Computed values

gaseous Ru(CO)2(tBu-dad), name: dicarbonyl(1,4-di-tert-butyl-1,4-diazabutadiene)ruthenium / ωB97X-D3(BJ) (remark: a ground state's spin is unsure) / Ru-C distance (center to ligand) 1.876 Å / Ru-N distance (center to ligand) 2.116 Å / C-Ru-C angle 85 degrees / smallest C-Ru-N angle 98 degrees / largest C-Ru-N angle 177 degrees / N-Ru-N angle 79 degrees
intermediate of the gas-phase protolysis Ru(C2H5)Cp(CO)2 + H2O2 → Ru(OOH)Cp(CO)2 + C2H6, singlet, in which the incoming O or N is bound to a CO's carbon / ωB97X-D3(BJ) / Ru-C distance (bond that the reaction breaks) 2.62 Å / Ru-C Mayer bond order (bond that the reaction breaks) 0.24 / H-O distance (bond that the reaction breaks) 2.91 Å / H-O Mayer bond order (bond that the reaction breaks) 0.00 / Ru-O distance (bond that the reaction forms) 2.88 Å / Ru-O Mayer bond order (bond that the reaction forms) 0.04
gas-phase ligand exchange Ru(C2H5)Cp(CO)2 + SiH2I2 → RuCpI(CO)2 + SiH2ICH2CH3 / ωB97X-D3(BJ) / Ru-C distance (reacting bond in the first reactant) 2.13 Å / Ru-C Mayer bond order (reacting bond in the first reactant) 0.91 / Hirshfeld charge on the Ru in the first reactant 0.33 e / Si-I distance (reacting bond in the second reactant) 2.41 Å / Si-I Mayer bond order (reacting bond in the second reactant) 1.18 / Hirshfeld charge on the Si in the second reactant 0.24 e